Computed values

Q: What does DFT (r2SCAN) give for a B_Ga center in wurtzite gallium(III) nitride in P63mc (lowest-energy structure taken separately for each charge) (remark: one charge would lose its carrier to a band; not checked against measurements)?
A: The transition level above valence band (+1/0) is -0.42 eV, the pressure coefficient of the transition level's height above the valence band (+1/0) is -42 meV/GPa and the pressure coefficient of the transition level's depth below the conduction band (+1/0) is 77 meV/GPa.

Q: What does DFT (r2SCAN) give for an O atom (bonded to 4 Zn; 3.38 Å from the defect) at interstitial H (charge +1; as a hydroxyl; nearest metals Zn at 2.3 Å, Zn at 2.5 Å, Zn at 2.5 Å, In at 2.6 Å and Ga at 2.7 Å) in amorphous 1:1:4 indium-gallium-zinc oxide (remark: such values missed their lab check; a learned potential made the glass)?
A: The quadrupole coupling C_Q of ¹⁷O is -2.94 MHz and the field-gradient asymmetry η is 0.22.